First-principles data

r2SCAN+rVV10 predicts that trigonal PaLi2Br6 (space group P-31m) has a formation energy from the elements of -1.72 eV per atom.

r2SCAN meta-GGA gives a random substitutional alloy of Sb0.125Ga1.875O3 (space group C2/m) a formation energy from the elements of -1.99 eV per atom.

r2SCAN meta-GGA gives a random substitutional alloy of Gd0.25La1.75O3 (space group Ia-3) a formation energy from the elements of -3.68 eV per atom.

Measurements on BN (P63/mmc) find a formation enthalpy of -252.3 kJ/mol (hexagonal, 300 K). r2SCAN+rVV10 predicts that h-BN (space group P63/mmc) has a formation energy from the elements of -1.41 eV per atom.